Calculated properties

Q: What does HSE06 give for the (11-20) surface of GaAl3O6 (space group R-3) (4.9 Å film)?
A: The ionization potential is 8.53 eV.

Task: estimate the r2SCAN result for a 2D sheet of Ge3AsP2 (remark: doubtful).
Answer: ionization potential 5.74 eV